Compound, Case, Functional, Remark, Quadrupole coupling C_Q of ¹⁷O [MHz]
low-density amorphous InGaZnO4 (5.24 g/cm³), "O atom (bonded to 2 In and 1 Ga at 1.89 to 2.21 Å), defect-free, quenched sample 2", r2SCAN with semicore states, such values missed their lab check; a learned potential made the glass, 6.34
amorphous indium gallium zinc oxide with an atomic ratio of In:Ga:Zn = 1:2:1, "O atom (bonded to 1 Ga and 2 Zn; 3.49 Å from the defect) at an O vacancy (charge 0; the missing O was bonded to 1 In, 2 Ga and 1 Zn; nearest metals Ga at 1.6 Å, In at 1.6 Å, Zn at 1.9 Å, Ga at 3.2 Å and Ga at 3.2 Å)", LAK on r2SCAN geometries, such values missed their lab check; a learned potential made the glass; includes a lasting rearrangement of the glass, 3.89